We ran Boltzmann equation in the hybrid HSE06 on BaBi2O6 (P-31m) and found that its proportion of κ_lat carried by interband phonon tunnelling at room temperature in HSE06 is 2.98 %, its anisotropy factor κ_lat(max)/κ_lat(min) at room temperature from the BTE with the HSE06 hybrid functional is 2.13, its min. principal κ_L (300 K, BTE, HSE06) is 2.61 W/(m K), its mean relative phonon linewidth at room temperature (HSE06) is 1.4 % and its average lattice thermal conductivity at room temperature from the Boltzmann transport equation (HSE06) is 4.57 W/(m K). We ran Boltzmann equation in the hybrid HSE06 on monoclinic InMg₂AgS₄ (Cm, monoclinic) and found that its proportion of κ_lat carried by interband phonon tunnelling at room temperature in HSE06 is 5.56 %, its anisotropy factor κ_lat(max)/κ_lat(min) at room temperature from the BTE with the HSE06 hybrid functional is 2.05, its min. principal κ_L (300 K, BTE, HSE06) is 1.60 W/(m K), its mean relative phonon linewidth at room temperature (HSE06) is 2.7 % and its average lattice thermal conductivity at room temperature from the Boltzmann transport equation (HSE06) is 2.38 W/(m K). When tetragonal NiBi₂O₆ (P4₂/mnm, tetragonal) is calculated with Boltzmann equation in the hybrid HSE06, the proportion of κ_lat carried by interband phonon tunnelling at room temperature in HSE06 is 2.32 % and the mean relative phonon linewidth at room temperature (HSE06) is 1.2 %. When alpha-Ga₄GeO₈ is calculated with Boltzmann equation in the hybrid HSE06, the proportion of κ_lat carried by interband phonon tunnelling at room temperature in HSE06 is 2.58 %, the anisotropy factor κ_lat(max)/κ_lat(min) at room temperature from the BTE with the HSE06 hybrid functional is 2.41, the min. principal κ_L (300 K, BTE, HSE06) is 9.19 W/(m K), the mean relative phonon linewidth at room temperature (HSE06) is 1.5 % and the average lattice thermal conductivity at room temperature from the Boltzmann transport equation (HSE06) is 14.92 W/(m K).